compound; space group; case; method; remark; result
ZnRh2Sr; R-3m; -; DFT (PBEsol); -; atomic volume 22 Å3/atom
Ge5Sn3; R3m; -; N12; -; atomic volume 27 Å3/atom
ordered Si0.5Ge0.5; Pmma; -; MS2; -; total energy per atom referenced to the zinc-blende (B3) structure -16.92 meV per atom
In3Co2Ti3; P-62m; on the lattice of Zr3Co2In3; BLYP; -; electronic density of states near the Fermi level (within about 0.2 eV) 0.711 states/eV per atom
KCsGeCl6; F-43m; -; DFT (LDA); -; "⟨ε∞⟩ 2.988; n∞ (orientational average) 1.729; birefringence (ne − no) 0.000"
Ti2N2O; I4/mmm; -; DFT (PBEsol); doubtful; hole effective mass (harmonic mean over directions) 0.509 mₑ
Mn2CaAs2; P-3m1; -; HISS; "not the ground state; doubtful"; theoretical bandgap 0.6 eV
ZnPtHf4; Cmmm; -; DFT (r2SCAN); -; "lattice parameter a 4.524 Å; unit-cell edge length b 11.37 Å; c 4.533 Å; mass per unit volume 13.88 g cm⁻³; average distance from each atom to its closest neighbor 2.888 Å"